First-principles data

## germanium vacancy close to the interface between SiO2 and Si0.75Ge0.25(110) strained to the Si lattice constant, 4.8 Å into Si0.75Ge0.25 from interface 1, 1 Ge/3 Si-bonded site, EF at VBM(Si0.75Ge0.25), Ge reservoir
r2SCAN meta-GGA results
remark: one site in one model; the defect moves or rebonds away from this site; its rebonding leaves an atom further out short of a bond; not converged with the cell's size; not checked against measurements
ΔEf, charge state -3: 4.82 eV
ΔEf, charge state -4: 5.77 eV

## atomic C adsorbed on Al-terminated γ-TiAl(110) precovered with 17.5 Al per nm², 1.37 nm² cell
RPBE//rev-vdW-DF2 results
remark: the same calculation in rev-vdW-DF2 missed its lab check on clean surfaces
formation energy referenced to gas-phase CH4 and H2: 2.61 eV
weakening of adsorption relative to the clean surface (positive if weaker): 0.97 eV